RaNiO₃ (space group R-3m) by r2SCAN+U → rigidity modulus 63 GPa, elastic modulus (E) 156 GPa
Na₂InBi (space group Fm-3m) by r2SCAN+rVV10 → rigidity modulus 21 GPa, elastic modulus (E) 51 GPa
Sr₃MoO₆ (space group P2₁/c) by DFT (r2SCAN) → rigidity modulus 52 GPa, elastic modulus (E) 136 GPa
Be₂TiO₄ (space group Cmmm) by DFT (r2SCAN) → rigidity modulus 140 GPa, elastic modulus (E) 349 GPa
CrZrSbO₆ (space group P-31c) by r2SCAN+U → rigidity modulus 110 GPa, elastic modulus (E) 282 GPa
V₃Co₂PN (space group Fd-3m) by DFT (PBEsol) → rigidity modulus 157 GPa, elastic modulus (E) 400 GPa
LiMg4Pd4GeSb3 (space group R3m) by r2SCAN+rVV10 → rigidity modulus 36 GPa, elastic modulus (E) 97 GPa
CuTaO₃ (space group C2/m) by r2SCAN+U → rigidity modulus 31 GPa, elastic modulus (E) 80 GPa
Cu₃AsO₃ (space group R3c), no spin by r2SCAN+U → rigidity modulus 5.5 GPa, elastic modulus (E) 15.1 GPa
ZnGa₄P₄S (space group R3m) by r2SCAN+rVV10 → rigidity modulus 52 GPa, elastic modulus (E) 131 GPa
TaC (tantalum(IV) carbide) (space group P6₃/mmc) by r2SCAN+rVV10 → rigidity modulus 228 GPa, elastic modulus (E) 561 GPa [observed: TaC (B1, Fm-3m): shear modulus = 220 GPa (300 K); TaC (Fm-3m): Young's modulus = 538 GPa (polycrystal, 298 K, C/Ta 0.994, adjusted to zero porosity)]
Na2BaO (space group P4/nmm) by DFT (r2SCAN) → rigidity modulus 11 GPa, elastic modulus (E) 27 GPa
YTa₇O₁₉ (yttrium heptatantalate) (space group P-6c2) by DFT (r2SCAN) → rigidity modulus 57 GPa, elastic modulus (E) 156 GPa
HfSi₂O₆ (space group C2) by DFT (r2SCAN) → rigidity modulus 19 GPa, elastic modulus (E) 45 GPa
Ca₂FeOsO₆ (space group Pca2₁) by r2SCAN+U → rigidity modulus 82 GPa, elastic modulus (E) 212 GPa
Cs₂Bi₂V₂MoO₁₂ (space group Cc) by DFT (r2SCAN) → rigidity modulus 17 GPa, elastic modulus (E) 43 GPa
Pt7AsS13 (space group P2/m) by DFT (r2SCAN) → rigidity modulus 27 GPa, elastic modulus (E) 68 GPa
Sc4Nb5C4N5 (space group P-3m1) by DFT (r2SCAN) → rigidity modulus 189 GPa, elastic modulus (E) 458 GPa
ZnAlSbSe (space group Pmn2₁) by r2SCAN+rVV10 → rigidity modulus 30 GPa, elastic modulus (E) 78 GPa
Ca₃GeTe₄ (space group R3m) by r2SCAN+rVV10 → rigidity modulus 23 GPa, elastic modulus (E) 57 GPa
HfTiAlB₆ (space group P-6m2) by r2SCAN+rVV10 → rigidity modulus 210 GPa, elastic modulus (E) 489 GPa
MnFeNi₆ (space group P4/mmm) by DFT (r2SCAN) → rigidity modulus 106 GPa, elastic modulus (E) 269 GPa
CaBiF₆ (space group R-3) by DFT (r2SCAN) → rigidity modulus 10 GPa, elastic modulus (E) 20 GPa
SrFe₄O₇ (space group P-31c) by DFT (r2SCAN) → rigidity modulus 52 GPa, elastic modulus (E) 137 GPa